Calculated properties

- orthorhombic SrCu2O3 (Cmmm, #65): r²SCAN+U bulk elastic modulus 108 GPa
- triclinic Cs3SeS4 (P-1, #2): r²SCAN+rVV10 (remark: with most of the surface rearranged) relative area of the most exposed facet family in the Wulff construction 29 %, flatness of the minimum-surface-energy crystal shape 1.16
- monoclinic Y3TaN4 (C2/m, #12): r2SCAN meta-GGA formation energy per atom -1.75 eV atom⁻¹
- tetragonal Li4NH(101) (I41/a, #88): r2SCAN meta-GGA γ_surf 0.71 J m-2
- P4O6S (P21/c): r²SCAN+rVV10 formation energy per atom -1.56 eV atom⁻¹
- tetragonal RbGaGe4Se10 (I-4, #82): r²SCAN+rVV10 ρ_calc 3.60 g/cm3, decomposition energy ΔEd (compound minus competing phases) 52 meV per atom, E_coh 3.42 eV atom⁻¹
- tetragonal TmAgSe2 (P-421m, #113): HSE06 hybrid DFT (remark: without spin-orbit coupling) hole Fermi surface complexity factor (HSE06) 1.0, mh* in the lightest direction (HSE06) 0.50 m₀, largest principal hole effective mass (HSE06) 0.53 m₀, minimum vertical separation between the two highest valence bands near the VBM (HSE06) 0.44 eV, assured Nv*K* for holes (HSE06) 1.0, assured HSE06 hole DOS effective mass 0.50 m₀
- trigonal BaYHO2 (P3221, #154): r2SCAN meta-GGA formation energy per atom -2.66 eV atom⁻¹